When SiGe (F-43m) with V on 1.56% of the Si sites (3.7×10²⁰ cm⁻³) (ordered alloy, periodic array of neutral dopants, at the undoped r2SCAN lattice, no spin-orbit coupling) is calculated with DFT (r2SCAN) (remark: not checked against measurements), the energy separation of the L valley from the lowest conduction band minimum in the undoped crystal is 0.421 eV and the Δ(E_L − E_c) of the L conduction valley on doping is -0.006 eV. When SiGe (F-43m) at a substitutional Zn doping level of 3.7×10²⁰ cm⁻³ (Si-site dopant fraction x = 1.56%) (ordered alloy, periodic array of neutral dopants, at the undoped r2SCAN lattice, no spin-orbit coupling) is calculated with LAK on r2SCAN geometries (remark: not checked against measurements), the energy separation of the L valley from the lowest conduction band minimum in the undoped crystal is 0.451 eV and the Δ(E_L − E_c) of the L conduction valley on doping is -0.007 eV. We ran TASK on r2SCAN geometries on GaSb (F-43m) with 6.25% of the Ga atoms replaced by Cd (1.1×10²¹ cm⁻³) (periodic array of neutral dopants, at the undoped r2SCAN+rVV10 lattice, no spin-orbit coupling) (remark: not checked against measurements) and found that its energy separation of the L valley from the lowest conduction band minimum in the undoped crystal is 0.225 eV, its Δ(E_L − E_c) of the L conduction valley on doping is -0.022 eV, its height of the valley at 0.81 of the Γ-to-X distance above the bottom of the conduction band in the pure host is 0.683 eV and its (E_Δ − E_c)_doped − (E_Δ − E_c)_undoped for the conduction valley at k = 0.81 ΓX is -0.032 eV. When GaP (F-43m) with 6.25% of the P atoms replaced by Te (1.5×10²¹ cm⁻³) (periodic array of neutral dopants, at the undoped r2SCAN lattice, no spin-orbit coupling) is calculated with HSE06 on r2SCAN geometries (remark: not checked against measurements), the energy separation of the L valley from the lowest conduction band minimum in the undoped crystal is 0.238 eV, the Δ(E_L − E_c) of the L conduction valley on doping is 0.149 eV, the position of the Γ conduction-band minimum relative to E_c before doping is 0.505 eV and the dopant-induced change in the offset of the zone-center conduction valley from the band edge is 0.245 eV. When GaSb (F-43m) with 6.25% of the Ga atoms replaced by Zn (1.1×10²¹ cm⁻³) (periodic array of neutral dopants, at the undoped r2SCAN+rVV10 lattice, no spin-orbit coupling) is calculated with DFT (r2SCAN) (remark: not checked against measurements), the energy separation of the L valley from the lowest conduction band minimum in the undoped crystal is 0.195 eV, the Δ(E_L − E_c) of the L conduction valley on doping is -0.026 eV, the height of the valley at 0.81 of the Γ-to-X distance above the bottom of the conduction band in the pure host is 0.559 eV and the (E_Δ − E_c)_doped − (E_Δ − E_c)_undoped for the conduction valley at k = 0.81 ΓX is -0.041 eV. We ran LAK on r2SCAN geometries on AlSb (F-43m) with 6.25% of the Al atoms replaced by Zn (1.1×10²¹ cm⁻³) (periodic array of neutral dopants, at the undoped r2SCAN+rVV10 lattice, no spin-orbit coupling) (remark: not checked against measurements) and found that its energy separation of the L valley from the lowest conduction band minimum in the undoped crystal is 0.216 eV, its Δ(E_L − E_c) of the L conduction valley on doping is -0.011 eV, its position of the Γ conduction-band minimum relative to E_c before doping is 0.705 eV and its dopant-induced change in the offset of the zone-center conduction valley from the band edge is -0.036 eV. When GaSb (F-43m) at a substitutional Ge doping level of 2.7×10²⁰ cm⁻³ (Sb-site dopant fraction x = 1.56%) (periodic array of neutral dopants, at the undoped r2SCAN+rVV10 lattice, no spin-orbit coupling) is calculated with DFT (r2SCAN) (remark: not checked against measurements), the energy separation of the L valley from the lowest conduction band minimum in the undoped crystal is 0.194 eV, the Δ(E_L − E_c) of the L conduction valley on doping is 0.006 eV, the height of the valley at 0.81 of the Γ-to-X distance above the bottom of the conduction band in the pure host is 0.558 eV and the (E_Δ − E_c)_doped − (E_Δ − E_c)_undoped for the conduction valley at k = 0.81 ΓX is 0.009 eV. We ran DFT (r2SCAN) on GaAs (F-43m) with Ca on 6.25% of the Ga sites (1.4×10²¹ cm⁻³) (periodic array of neutral dopants, at the undoped r2SCAN lattice, no spin-orbit coupling) (remark: not checked against measurements) and found that its energy separation of the L valley from the lowest conduction band minimum in the undoped crystal is 0.411 eV and its Δ(E_L − E_c) of the L conduction valley on doping is -0.044 eV. When GaSb (F-43m) with B on 3.12% of the Ga sites (5.5×10²⁰ cm⁻³) (periodic array of neutral dopants, at the undoped r2SCAN+rVV10 lattice, no spin-orbit coupling) is calculated with LAK on r2SCAN geometries (remark: not checked against measurements), the energy separation of the L valley from the lowest conduction band minimum in the undoped crystal is 0.126 eV, the Δ(E_L − E_c) of the L conduction valley on doping is 0.032 eV, the height of the valley at 0.81 of the Γ-to-X distance above the bottom of the conduction band in the pure host is 0.455 eV and the (E_Δ − E_c)_doped − (E_Δ − E_c)_undoped for the conduction valley at k = 0.81 ΓX is 0.063 eV. We ran LAK on r2SCAN geometries on ZnTe (F-43m) at a substitutional Al doping level of 2.8×10²⁰ cm⁻³ (Zn-site dopant fraction x = 1.56%) (periodic array of neutral dopants, at the undoped r2SCAN+rVV10 lattice, no spin-orbit coupling) (remark: not checked against measurements) and found that its energy separation of the L valley from the lowest conduction band minimum in the undoped crystal is 0.255 eV and its Δ(E_L − E_c) of the L conduction valley on doping is -0.002 eV. We ran TASK on r2SCAN geometries on GaP (F-43m) with Sn on 1.56% of the Ga sites (3.9×10²⁰ cm⁻³) (periodic array of neutral dopants, at the undoped r2SCAN lattice, no spin-orbit coupling) (remark: not checked against measurements; its carriers are neither clearly free nor bound) and found that its energy separation of the L valley from the lowest conduction band minimum in the undoped crystal is 0.232 eV and its position of the Γ conduction-band minimum relative to E_c before doping is 0.797 eV.